Calculated properties

Hf2 Si3 Ti2 (C2/m) / r2SCAN / average Si-site bond length (6 nearest neighbors) 2.595 angstrom
NiSi (C2/m) / r2SCAN / average Si-site bond length (6 nearest neighbors) 2.361 angstrom